According to MACE-MPA-0 (machine-learned potential), Mo3NbTaZrC6 [Pm] (remark: doubtful: the cell and its end members may not have kept one structure) has a ZrTa2Mo3C6–ZrNb2Mo3C6 mixing energy (P2/m endmembers as reference) of -0.962 meV atom⁻¹.